First-principles data

amorphous TiO$_2$-BaO-Nb$_2$O$_5$-Ga$_2$O$_3$ (27.6 mol% BaO, 7.7 mol% Nb$_2$O$_5$ and 2.8 mol% Ga$_2$O$_3$, balance TiO$_2$) by r2SCAN (remark: a learned potential made the glass) => static dielectric constant ε$_0$ 19.578
amorphous In73Ga27 oxide by r2SCAN (remark: a learned potential made the glass) => static dielectric constant ε$_0$ 14.494
amorphous Si$_{0.74}$C$_{0.15}$N$_{0.11}$ (mass density 2.215 g cm⁻³) by r2SCAN (remark: a learned potential made the glass) => static dielectric constant ε$_0$ 15.703
amorphous SiO$_2$-Al$_2$O$_3$-B$_2$O$_3$-P$_2$O$_5$ (11.5 mol% Al$_2$O$_3$, 11.5 mol% B$_2$O$_3$ and 4.5 mol% P$_2$O$_5$, balance SiO$_2$) by r2SCAN (remark: a learned potential made the glass) => static dielectric constant ε$_0$ 3.971
amorphous ZnO-In$_2$O$_3$-GeO$_2$ (22.7 mol% In$_2$O$_3$ and 14.7 mol% GeO$_2$, balance ZnO) by r2SCAN (remark: a learned potential made the glass) => static dielectric constant ε$_0$ 13.140
amorphous In92Zn8 oxide by r2SCAN (remark: a learned potential made the glass) => static dielectric constant ε$_0$ 15.342
amorphous Si53Mg24B23 oxynitride with 15% N by r2SCAN (remark: a learned potential made the glass) => static dielectric constant ε$_0$ 5.346
amorphous Al$_{0.78}$Ca$_{0.14}$Sr$_{0.08}$O$_{0.74}$N$_{0.43}$ by r2SCAN (remark: a learned potential made the glass) => static dielectric constant ε$_0$ 10.322